Simulation summary

Compound; Symmetry; Case; Method; Result; experiment
Mn4Nb2O9; P-3c1; -; HSEsol; low-frequency dielectric constant 17.7; static permittivity 16 (at microwave frequency)
orthorhombic lanthanum rhodium oxide (LaRhO3); Pnma; at the r²SCAN equilibrium geometry; CAM-B3LYP; calculated electronic band gap 5.41 eV; band gap 1.6 eV